Calculated properties

| Crystal | System | Functional | Remark | Result |
|---|---|---|---|---|
| a-InGaO (In:Ga = 2:1) | In atom (bonded to 6 O; 3.76 Å from the defect) at an O vacancy (charge +2; the missing O was bonded to 1 In and 2 Ga; nearest metals Ga at 2.1 Å, In at 2.2 Å, Ga at 2.6 Å, Ga at 2.8 Å and In at 3.6 Å) | LAK on r2SCAN geometries | such values missed their lab check, which had only other elements; a learned potential made the glass; includes a lasting rearrangement of the glass | quadrupole coupling C_Q of ¹¹⁵In -195 MHz |
| a-InZnO (In:Zn = 5:1) | In atom (bonded to 6 O; 2.89 Å from the defect) at interstitial H (charge +1; as a hydroxyl; nearest metals In at 2.6 Å, In at 2.8 Å, In at 2.9 Å, In at 2.9 Å and In at 3.1 Å) | r2SCAN meta-GGA | such values missed their lab check, which had only other elements; a learned potential made the glass | quadrupole coupling C_Q of ¹¹⁵In 206 MHz; field-gradient asymmetry η 0.81 |